Simulation summary

reaction Ir(CH2CHCH2)(CO)3* + H* → Ir(CO)3* + CH3CHCH2* on the Ir(100) surface; r2SCAN+rVV10//rev-vdW-DF2 (remark: the same calculation in rev-vdW-DF2 missed its lab check; only an estimate, as no saddle converged); activation barrier from the separately adsorbed reactants: 0.69 eV
thermal ALD of TiSi2 on Si-terminated C49-TiSi2(021) (axes a < c < b) using Ti(CH3CH(CH3)O)4 and SiH4 dosed in that order, doses: 10 Pa for 2 s then 100 Pa for 10 s, with 5 s purges; a mean-field microkinetic model on RPBE//rev-vdW-DF2 (worse than guessing on published processes) (remark: this model missed its lab check; growth from the precursor alone may be false; the model has no sink for the precursor's carbon, so any that stays limits growth; no growth of TiSi2; that may be false, as this functional puts deposition too far uphill); net Si growth per cycle (100 °C): 0.00 atoms/nm²; net Ti growth per cycle (100 °C): 0.00 atoms/nm²; net Si growth per cycle (200 °C): 0.00 atoms/nm²; net Ti growth per cycle (200 °C): 0.00 atoms/nm²; net Si growth per cycle (300 °C): 0.017 atoms/nm²; net Ti growth per cycle (300 °C): 0.00 atoms/nm²
diamond cubic Si, In substitutional adjacent to a Sb substitutional, lowest-energy configuration for each charge state; hybrid DFT (HSE06); relaxation volume (charge 0): 22.6 Å³; slope of the formation energy with tensile biaxial strain in the (001) plane (charge 0): -174 meV/%; slope of the formation energy with tensile strain under uniaxial stress along [110] (charge 0, minimum over orientations): -86 meV/%; slope of the formation energy with tensile strain under uniaxial stress along [110] (charge 0, maximum over orientations): -76 meV/%
bilayer of GaSe-type GaInS2 (S-In-Ga-S from the bottom) on SnSe2 midway between AbC AbbA and AbC BccB stacking, sites labeled bottom to top, uppercase for anions and lowercase for cations, strained to the same lattice parameter; DFT-LDA (remark: not checked against measurements); energy relative to AbC AbbA stacking: 19.76 meV per unit cell; interlayer spacing between the facing atomic planes: 3.015 Å; electrostatic potential step (vacuum above minus below): 305.9 mV